Be₂H₃BO₅ (P1, No. 1), two-dimensional structure, 1L by rVV10 (remark: doubtful) → E_vac − E_VBM 4.33 eV
elpasolite-type FeLiK₂F₆, neutral vacancy on the Fe sublattice, simulation box of 40 atoms by DFT-r2SCAN → mean outward displacement of first-shell atoms from the defect site 0.325 Å, maximum host-atom displacement 0.325 Å
AlIn₂Sr₂ (C2/m, No. 12) by HSE12 → calculated electronic band gap 0.00 eV
BiIn₂Pt₉ (P4/mmm, No. 123) by HISS → electronic DOS in a window of about ±0.4 eV centered on the Fermi energy 0.355 states/eV per atom
Ca2CrNbO6 (P21/c), (010) surface, 8.2 Å film by DFT-HSE06 (remark: not the ground state) → surface energy 1.42 J/m2
AlGa₄InAs₂N₄ (P1, No. 1) by DFT-PBEsol → atomic volume 14.8 A^3/atom
GaAgMgBa (R3m, No. 160), neutral Mg-on-Ba antisite defect, simulation box of 32 atoms by DFT-HSE06 → electronic DOS in a window of about ±0.4 eV centered on the Fermi energy 0.422 states/eV per atom
Al₆P₅Sb (C2, No. 5) by MACE-MPA-0+D3(BJ) (machine-learned potential) → enthalpy of formation -0.48 eV per atom
In₇P₂Sb₅ (Cm, No. 8), neutral vacancy on the In sublattice (site 7 of 7), pure-element reservoirs, 42-atom supercell by DFT-r2SCAN → formation enthalpy 2.89 eV
Ti3Mo3Ge2Si (P-62m), (10-10) surface, 18.1 Å film by DFT-HSE06 (remark: doubtful: it includes the strain energy of another functional's geometry) → surface energy 2.24 J/m2
CuBa (R3̄m, No. 166), Y substituting for Ba, site fraction 1/14 by BEEF-vdW → electronic DOS in a window of about ±0.4 eV centered on the Fermi energy 0.815 states/eV per atom
Au₃Mg₄As (R3̄m, No. 166), (101̄0) slab, 6.7 Å slab by DFT-PBEsol (remark: doubtful) → electronic DOS in a window of about ±0.2 eV centered on the Fermi energy 0.275 states/eV per atom